Calculated properties

bare Cu(111) versus β-Si3N4(0001) with 6.0 Cl and 6.0 NH per nm², initial uptake of (cyclopentadienyl)tris(dimethylamido)hafnium with no inhibitor, p_precursor = 10 Pa / transition-state theory on rev-vdW-DF2//r2SCAN+rVV10 (no better than guessing on published processes) (remark: this method missed its lab check on sticking probabilities; first steps on ideal surfaces, not a film's selectivity; the limits are for a further step that takes 1 s or no time; this approach missed its lab check on selectivity; uptake on Cu(111) may be too high; uptake on chlorinated Si3N4 may be too high) / lower limit of log10 of the uptake rate on Cu(111) over that on chlorinated Si3N4 (150 °C) 36.3 / lower limit of log10 of the uptake rate on Cu(111) over that on chlorinated Si3N4 (250 °C) 30.1 / lower limit of log10 of the uptake rate on Cu(111) over that on chlorinated Si3N4 (350 °C) 25.9 / upper limit of log10 of the uptake rate on Cu(111) over that on chlorinated Si3N4 (150 °C) 43.4 / upper limit of log10 of the uptake rate on Cu(111) over that on chlorinated Si3N4 (250 °C) 35.9 / upper limit of log10 of the uptake rate on Cu(111) over that on chlorinated Si3N4 (350 °C) 30.7